Task: estimate the r2SCAN result for orthorhombic CdGaAsS (space group Pmn21).
Answer: r2SCAN high-frequency relative permittivity 8.03

Task: estimate the r2SCAN result for orthorhombic AgMgInSe3 (space group C2221).
Answer: r2SCAN high-frequency relative permittivity 6.26

Q: What does r2SCAN give for wurtz-stannite Ag2CdSiS4?
A: The r2SCAN high-frequency relative permittivity is 5.81.

Q: What does r2SCAN give for tetragonal CaO2 (calcium peroxide) (space group I4/mmm)?
A: The r2SCAN high-frequency relative permittivity is 3.23.

Task: estimate the r2SCAN result for monoclinic InGa2Sb3 (space group Cc).
Answer: r2SCAN high-frequency relative permittivity 15.70

Task: estimate the r2SCAN result for rhombohedral LaGaTe2 (space group R-3m).
Answer: r2SCAN high-frequency relative permittivity 9.93

Q: What does r2SCAN give for orthorhombic ScAl3N4 (space group Amm2)?
A: The r2SCAN high-frequency relative permittivity is 4.92.

Q: What does r2SCAN give for orthorhombic K3AuTe (space group Cmcm)?
A: The r2SCAN high-frequency relative permittivity is 4.07.

Q: What does r2SCAN give for TlAsO2 (space group Cc)?
A: The r2SCAN high-frequency relative permittivity is 4.74.

Q: What does r2SCAN give for 2H-YCuO2 (space group P63/mmc)?
A: The r2SCAN high-frequency relative permittivity is 4.64.

Q: What does r2SCAN give for monoclinic Mg2ZnTe3 (space group Cc)?
A: The r2SCAN high-frequency relative permittivity is 5.76.

Task: estimate the r2SCAN result for orthorhombic Bi3SbO7 (space group Cmcm).
Answer: r2SCAN high-frequency relative permittivity 5.82

Task: estimate the r2SCAN result for tetragonal Ba4Ga4SnSe12 (space group P-421c).
Answer: r2SCAN high-frequency relative permittivity 6.00

Task: estimate the r2SCAN result for monoclinic Mg2NbN3 (space group C2/c).
Answer: r2SCAN high-frequency relative permittivity 6.04

Q: What does r2SCAN give for TmCuTe2 (space group P3m1)?
A: The r2SCAN high-frequency relative permittivity is 10.44.

Task: estimate the r2SCAN result for monoclinic HgCd2S3 (space group Cc).
Answer: r2SCAN high-frequency relative permittivity 6.55

Q: What does r2SCAN give for monoclinic InGa3O6 (space group Cm)?
A: The r2SCAN high-frequency relative permittivity is 3.88.

Task: estimate the r2SCAN result for monoclinic AgCdAlTe3 (space group Cm).
Answer: r2SCAN high-frequency relative permittivity 7.70

Q: What does r2SCAN give for tetragonal Cd4TeSeS2 (space group I-42m)?
A: The r2SCAN high-frequency relative permittivity is 6.34.

Task: estimate the r2SCAN result for orthorhombic ZnGeN2 (space group Pna21).
Answer: r2SCAN high-frequency relative permittivity 5.54

Task: estimate the r2SCAN result for tetragonal Li3AuO3 (space group P42/mnm).
Answer: r2SCAN high-frequency relative permittivity 4.04

Task: estimate the r2SCAN result for cubic GaAl3As4 (space group P-43m).
Answer: r2SCAN high-frequency relative permittivity 8.90

Task: estimate the r2SCAN result for tetragonal MgHg4Te5 (space group I-4m2).
Answer: r2SCAN high-frequency relative permittivity 12.90

Task: estimate the r2SCAN result for cubic MgZn7Se8 (space group F-43m).
Answer: r2SCAN high-frequency relative permittivity 6.11

Task: estimate the r2SCAN result for wurtzite GaAs (space group P63mc).
Answer: r2SCAN high-frequency relative permittivity 11.08
Experimentally, GaAs (F-43m) has an electronic permittivity of 10.89 (listed as refractive index squared).

Q: What does r2SCAN give for tetragonal Zn2TiO4 (zinc orthotitanate) (space group P4322)?
A: The r2SCAN high-frequency relative permittivity is 4.85.

Task: estimate the r2SCAN result for hexagonal LuTa7O19 (space group P-6c2).
Answer: r2SCAN high-frequency relative permittivity 5.06

Task: estimate the r2SCAN result for monoclinic Sn4SiSe6 (space group Cc).
Answer: r2SCAN high-frequency relative permittivity 10.16

Q: What does r2SCAN give for Sr2CaTeO6 (space group P21/c)?
A: The r2SCAN high-frequency relative permittivity is 3.44.

Q: What does r2SCAN give for tetragonal ZnBeTe2 (space group I-42d)?
A: The r2SCAN high-frequency relative permittivity is 7.39.

Task: estimate the r2SCAN result for cubic Li3SbO4 (lithium orthoantimonate) (space group I-43m).
Answer: r2SCAN high-frequency relative permittivity 3.35

Task: estimate the r2SCAN result for monoclinic Mg2Ge3O8 (space group C2/m).
Answer: r2SCAN high-frequency relative permittivity 3.28